Calculated properties

| crystal | symmetry | system | method | atomic volume [A^3/atom] |
|---|---|---|---|---|
| CaClI | #12 | - | PBEsol+D3 | 32.3 |
| ordered ZnS$_{0.75}$Te$_{0.25}$ | #160 | - | Hartree-Fock | 24.2 |
| K$_{4}$Na$_{2}$AsBi | #187 | - | DFT (r2SCAN) | 35.9 |
| chalcopyrite CuGaTe$_{2}$ | #122 | -0.75% uniaxial strain along [001] | DFT (r2SCAN) | 27.3 |